Simulation summary

TaAs (space group I41md), (100)-oriented surface, 3.5 Å thick film / PET-OMat-S (machine-learned potential) / surface energy: 1.66 J/m²
ZrPtSi (space group Pnma), (001)-oriented surface, 7.5 Å thick film / PBEsol / surface energy: 2.54 J/m²
Li2Mg (space group Cmcm), (100)-oriented surface, 12.2 Å thick film / BLYP / surface energy: 0.48 J/m²
thenardite (Na2SO4) (space group Fddd), (010) surface, 7.3 Å film / PBEsol / surface energy: 0.45 J/m²
CoNi2Si6 (space group P-3m1), (10-10) surface, 13.2 Å film / PBE / surface energy: 1.51 J/m²
RuNiGe2 (space group P21), (100)-oriented surface, 14.3 Å thick film / r²SCAN+rVV10 / surface energy: 1.85 J/m²
4H-Ag (space group P63/mmc), (0001)-oriented surface, 11.7 Å thick film / PBEsol / surface energy: 1.01 J/m² [expt.: Ag (Fm-3m): mean surface energy = 1.14 J/m²]
RuNi (space group P4/mmm), (101)-oriented surface, 10.6 Å thick film / BLYP (remark: doubtful: it includes the strain energy of another functional's geometry) / surface energy: 1.57 J/m²
half-Heusler TiPtGe, (110)-oriented surface, 12.5 Å thick film / rSCAN (remark: doubtful: it includes the strain energy of another functional's geometry) / surface energy: 2.10 J/m²
ordered Ga0.8Al0.2P0.4As0.6 (space group R3m), (11-20)-oriented surface, 7.8 Å thick film / AM05 (remark: doubtful: it includes the strain energy of another functional's geometry) / surface energy: 0.68 J/m²
Ag3In (space group P-6m2), (11-20) surface, 6.1 Å film / PET-MAD-S 1.6 (machine-learned potential) / surface energy: 0.74 J/m²
GeSc2Se2Te2 (space group Imm2), (100)-oriented surface, 5.7 Å thick film / PBE / surface energy: 0.10 J/m²
ordered In0.6Ga0.2Al0.2Sb (space group R3m), (11-20)-oriented surface, 4.5 Å thick film / PET-OMat-S (machine-learned potential) / surface energy: 0.33 J/m²
PtInSn (space group Pmmn), (010)-oriented surface, 9.1 Å thick film / MACE-MPA-0 (machine-learned potential) / surface energy: 0.70 J/m²
ilmenite-type MgGeO3 (space group R-3), (11-20) surface, 5.0 Å film / rigid-ion Morse (force field) / surface energy: 1.82 J/m²
ordered Hf0.5Ti0.5O2 (space group C2/m), (100)-oriented surface, 10.1 Å thick film / SevenNet-0+D3(BJ) (machine-learned potential) / surface energy: 1.17 J/m²
ZnWO4 (space group P2/c), (001)-oriented surface, 10.0 Å thick film / RPBE (remark: doubtful: it includes the strain energy of another functional's geometry) / surface energy: 0.50 J/m²
ScTlS2 (space group P63/mmc), (11-20) surface, 5.6 Å film / LDA (remark: doubtful: it includes the strain energy of another functional's geometry) / surface energy: 0.83 J/m²
LuYO3 (space group P3m1), (11-20)-oriented surface, 7.2 Å thick film / PBE / surface energy: 1.38 J/m²
MnFePdNi (space group P4mm), (110)-oriented surface, 3.8 Å thick film / SevenNet-0 (machine-learned potential) / surface energy: 1.17 J/m²
SnSb (space group I-4m2), (100)-oriented surface, 11.9 Å thick film / MACE-MPA-0 (machine-learned potential) / surface energy: 0.28 J/m²
Hf2TiC2O (space group I4/mmm), (110) surface, 9.1 Å film / MACE-MPA-0 (machine-learned potential) / surface energy: 1.75 J/m²
LaVN2F2 (space group Imma), (110)-oriented surface, 10.7 Å thick film / PW91 / surface energy: 0.61 J/m²
delafossite InCuO2, (10-10)-oriented surface, 4.8 Å thick film / AM05+U (remark: doubtful: it includes the strain energy of another functional's geometry) / surface energy: 1.43 J/m²
HfWC (space group P3m1), (11-20)-oriented surface, 7.7 Å thick film / PET-OMat-S (machine-learned potential) / surface energy: 2.77 J/m²
Cd3Se2S (space group Cmc21), (010)-oriented surface, 7.4 Å thick film / PBEsol / surface energy: 0.32 J/m²
TiMoGe2Si2 (space group C2), (100)-oriented surface, 4.2 Å thick film / r²SCAN (remark: doubtful: it includes the strain energy of another functional's geometry) / surface energy: 1.34 J/m²
orthorhombic NiGe (space group Pnma), (010) surface, 3.5 Å film / revPBE (remark: doubtful: it includes the strain energy of another functional's geometry) / surface energy: 1.04 J/m²
HfNi2Sb (space group P63/mmc), (10-10) surface, 7.3 Å film / SevenNet-0 (machine-learned potential) / surface energy: 1.59 J/m²
Ta2WCN2 (space group Amm2), (010)-oriented surface, 4.4 Å thick film / PBEsol / surface energy: 3.72 J/m²
Ti3N2 (space group R-3c), (0001)-oriented surface, 7.2 Å thick film / PET-OMat-S (machine-learned potential) / surface energy: 2.64 J/m²
Al3Ni (space group Pm-3m), (111) surface, 6.7 Å film / PBEsol (remark: doubtful: it includes the strain energy of another functional's geometry) / surface energy: 0.88 J/m²